First-principles data

formula; case; method; Q_Bader(Nb), mean [e]; Q_Bader(Zr), mean [e]; Q_Bader(Sr), mean [e]; Q_Bader(O), mean [e]
strontium and niobium co-doped tetragonal-phase ZrO2 (P42/nmc), at 3.12% and 6.25% of cation sites, respectively; zero stress, one Zr29Nb2SrO64 special quasirandom structure (SQS); r2SCAN+rVV10; 2.84; 2.70; 1.59; -1.34